First-principles data

DFT-r2SCAN predicts that cubic zinc thioindate has a √⟨u²⟩ per Cartesian component for Zn at 298 K of 0.105 angstrom, a √⟨u²⟩ per Cartesian component for In at 298 K of 0.101 angstrom and a √⟨u²⟩ per Cartesian component for S at 298 K of 0.091 angstrom.